Calculated properties

crystal, symmetry, functional, E_surf [J/m²]
intermetallic NbW₃Mo₂(001) surface, "Imma, orthorhombic", r2SCAN, 3.15